Simulation summary

r2SCAN+rVV10 gives La10Ru2Br15 [P-1, #2] a net spin moment of 0.0 μB/atom. r2SCAN meta-GGA predicts that La12Fe6Bi [Im-3, #204] has a net spin moment of 0.1 μB/atom. r2SCAN meta-GGA gives Ti3AsSe3 [P63/m] a net spin moment of 0.1 μB/atom. r2SCAN meta-GGA predicts that CoRh5Ir6 [Immm] has a net spin moment of 0.0 μB/atom. r2SCAN meta-GGA gives Sc2Si [P4/nmm] a net spin moment of 0.0 μB/atom. r2SCAN meta-GGA predicts that KNaGdNbO5 [P4/nmm, #129] has a net spin moment of 0.8 μB/atom. r2SCAN meta-GGA predicts that CeMgPd2As2 [P-3m1] has a net spin moment of 0.0 μB/atom. r2SCAN meta-GGA gives Gd2Te4O11 [C2/c, #15] a net spin moment of 0.0 μB/atom. r2SCAN meta-GGA predicts that CsKNbF6 [P-31c, #163] has a net spin moment of 0.1 μB/atom. r2SCAN+U+rVV10 gives CsBiMn2Br8 [R32] a net spin moment of 0.0 μB/atom. r2SCAN+U predicts that CrP2O7 [C2, #5] has a net spin moment of 0.2 μB/atom. r2SCAN meta-GGA gives YFe2Ni [R-3m, #166] a net spin moment of 1.3 μB/atom.